Q: What does rev-vdW-DF2 give for ring fragment cyclo[C(C(C)(CH₃))CCHC(CH₃)(O)CHCH] adsorbed on the Ru(101̄1) facet?
A: The d_min(C–Ru), adsorbate C to surface Ru is 2.05 Å, the d_min(O–Ru), adsorbate O to surface Ru is 2.06 Å, the length of the longest C-C bond within the adsorbed species is 1.54 Å and the adsorbate C–O bond length is 1.48 Å.